{"formula": "Ca2Ge", "sg": "Fm-3m", "case": "temperature: 300, mass of: Ge, mass: 28.1", "xc": "Boltzmann equation in r2SCAN, with Ge's mass set to 28.1", "off-diagonal share of the phonon thermal conductivity at 300 K from r2SCAN Boltzmann transport with one atomic species assigned a different mass [%]": 2, "Γ_4ph/Γ_total of heat-carrying phonons at 300 K (r2SCAN, BTE, mass of one element changed) [%]": 6, "κ-weighted median phonon MFP at 300 K with mass substitution on one element (Boltzmann transport, r2SCAN meta-GGA) [nm]": 36.3}
{"formula": "LaZnPO", "sg": "#129", "case": "temperature: 300, grain: 20, mass of: O, mass: 8.0", "xc": "Boltzmann equation in r2SCAN, with O's mass set to 8", "off-diagonal share of the phonon thermal conductivity at 300 K from r2SCAN Boltzmann transport with one atomic species assigned a different mass [%]": 1, "Γ_4ph/Γ_total of heat-carrying phonons at 300 K (r2SCAN, BTE, mass of one element changed) [%]": 8, "κ-weighted median phonon MFP at 300 K with mass substitution on one element (Boltzmann transport, r2SCAN meta-GGA) [nm]": 26.0, "mean LTC at 300 K and 20 nm grain size from BTE calculations with the r2SCAN meta-GGA after changing one element's atomic mass [W/(m K)]": 4.00}
{"formula": "strontium thioaluminate", "sg": "#97", "case": "temperature: 300, mass of: Sr, mass: 137.3", "xc": "Boltzmann equation in r2SCAN, with Sr's mass set to 137.3", "off-diagonal share of the phonon thermal conductivity at 300 K from r2SCAN Boltzmann transport with one atomic species assigned a different mass [%]": 3, "Γ_4ph/Γ_total of heat-carrying phonons at 300 K (r2SCAN, BTE, mass of one element changed) [%]": 10, "κ-weighted median phonon MFP at 300 K with mass substitution on one element (Boltzmann transport, r2SCAN meta-GGA) [nm]": 8.7}
{"formula": "BeRh2O4", "sg": "#227", "case": "temperature: 300, grain: 20, mass of: Be, mass: 24.3", "xc": "Boltzmann equation in r2SCAN, with Be's mass set to 24.3", "off-diagonal share of the phonon thermal conductivity at 300 K from r2SCAN Boltzmann transport with one atomic species assigned a different mass [%]": 2, "Γ_4ph/Γ_total of heat-carrying phonons at 300 K (r2SCAN, BTE, mass of one element changed) [%]": 3, "κ-weighted median phonon MFP at 300 K with mass substitution on one element (Boltzmann transport, r2SCAN meta-GGA) [nm]": 118.5, "mean LTC at 300 K and 20 nm grain size from BTE calculations with the r2SCAN meta-GGA after changing one element's atomic mass [W/(m K)]": 7.87}
{"formula": "half-Heusler lithium zinc arsenide", "case": "temperature: 300, grain: 50, mass of: Zn, mass: 9.0", "xc": "Boltzmann equation in r2SCAN, with Zn's mass set to 9", "off-diagonal share of the phonon thermal conductivity at 300 K from r2SCAN Boltzmann transport with one atomic species assigned a different mass [%]": 1, "Γ_4ph/Γ_total of heat-carrying phonons at 300 K (r2SCAN, BTE, mass of one element changed) [%]": 10, "κ-weighted median phonon MFP at 300 K with mass substitution on one element (Boltzmann transport, r2SCAN meta-GGA) [nm]": 48.0, "mean LTC at 300 K and 50 nm grain size from BTE calculations with the r2SCAN meta-GGA after changing one element's atomic mass [W/(m K)]": 8.52}
{"formula": "NaMgVO4", "sg": "Cmcm", "case": "temperature: 300, mass of: Na, mass: 6.9", "xc": "Boltzmann equation in r2SCAN, with Na's mass set to 6.9", "off-diagonal share of the phonon thermal conductivity at 300 K from r2SCAN Boltzmann transport with one atomic species assigned a different mass [%]": 20, "Γ_4ph/Γ_total of heat-carrying phonons at 300 K (r2SCAN, BTE, mass of one element changed) [%]": 20, "κ-weighted median phonon MFP at 300 K with mass substitution on one element (Boltzmann transport, r2SCAN meta-GGA) [nm]": 5.2, "a-axis lattice thermal conductivity κ_lat at 300 K with mass substitution on one element (r2SCAN, phonon BTE) [W/(m K)]": 3.23, "κL along b at 300 K (r2SCAN, phonon BTE, modified mass for one element) [W/(m K)]": 3.02, "c-axis lattice thermal conductivity at 300 K from the Boltzmann transport equation in r2SCAN with the atomic mass of one element altered [W/(m K)]": 3.10}